DFT (r2SCAN) run on EuRhAl4Si2 (space group #123) finished: mean Bader basin volume (Eu) = 19.2 Å³, mean Bader basin volume (Rh) = 36.6 Å³, mean Bader basin volume (Al) = 8.0 Å³, mean Bader basin volume (Si) = 27.7 Å³